First-principles data

We ran HISS on interstitial O near the Al₂O₃/As-terminated In₀.₅Ga₀.₅As(001) interface (0.0 Å into the amorphous Al2O3 from interface 1, the upper As-terminated (001) face of In0.5Ga0.5As against Al2O3, bonded to 2 Al + 1 Ga at charge 0, bonded to 2 Al at charge -2) (remark: one site in one model; shallow levels aren't counted; the defect moves or rebonds away from this site) and found that its stable charge state q for EF anywhere in the In₀.₅Ga₀.₅As band gap is 0.00 e.